Computed values

Q: What does PBEsol on r2SCAN geometries give for germanium impurity atoms dissolved in Al3 Ru2 (space group No. 139) (rich limits set by the pure elements or spontaneous vacancies, ignoring other compounds) (remark: the same calculation in r2SCAN missed its lab check; this route is in doubt)?
A: The equilibrium Ea for Ru-vacancy-assisted diffusion from the ground-state site, Ru-rich is 7.94 eV, the equilibrium Ea for Al-vacancy-assisted diffusion from the ground-state site, Ru-rich is 2.80 eV, the equilibrium Ea for Ru-vacancy-assisted diffusion from the ground-state site, Al-rich is 3.47 eV and the equilibrium Ea for Al-vacancy-assisted diffusion from the ground-state site, Al-rich is 3.92 eV.

Q: What does RPBE on r2SCAN geometries give for lithium impurity atoms dissolved in Ru1 Si1 (space group No. 221) (rich limits set by the pure elements or spontaneous vacancies, ignoring other compounds) (remark: the same calculation in r2SCAN missed its lab check; this route is in doubt)?
A: The equilibrium Ea for Ru-vacancy-assisted diffusion from the ground-state site, Ru-rich is 6.50 eV and the equilibrium Ea for Ru-vacancy-assisted diffusion from the ground-state site, Si-rich is 5.09 eV.